Computed values

HfZrO4 in Pc, La on Hf's site next to Mg on Hf's site, an ordered alloy by r²SCAN (remark: the host may rearrange around Mg_Hf(0)) -> binding energy Eb for La_Hf⁻ + Mg_Hf⁰ → (La_Hf-Mg_Hf)⁻ (energy released on pairing) 1.23 eV
monoclinic hafnia in P2₁/c, lutetium at the hafnium position next to titanium at the hafnium position by r²SCAN -> binding energy Eb for Lu_Hf⁻ + Ti_Hf⁰ → (Lu_Hf-Ti_Hf)⁻ (energy released on pairing) 0.14 eV, binding energy Eb for Lu_Hf⁻ + Ti_Hf⁻ → (Lu_Hf-Ti_Hf)²⁻ (energy released on pairing) -0.16 eV, binding energy Eb for Lu_Hf⁻ + Ti_Hf²⁻ → (Lu_Hf-Ti_Hf)³⁻ (energy released on pairing) -0.37 eV
monoclinic gallium(III) oxide, chlorine at the oxygen position next to iron at the gallium position by PBE0 -> binding energy Eb for Cl_O⁺ + Fe_Ga⁰ → (Cl_O-Fe_Ga)⁺ (energy released on pairing) 0.03 eV, binding energy Eb for Cl_O⁺ + Fe_Ga⁻ → (Cl_O-Fe_Ga)⁰ (energy released on pairing) 0.79 eV
zinc-blende Si₀.₅Ge₀.₅ in F4̄3m, carbon at the silicon position next to fluorine at an interstitial site, ordered alloy phase by HSE06 (remark: C_Si–F_i(+1) can rearrange into a lower defect; C_Si(0) can rearrange into a lower defect; F_i(+1) can rearrange into a lower defect; F_i can rearrange into a lower defect) -> binding energy Eb for Fermi level at the valence band maximum (energy released on pairing) 0.34 eV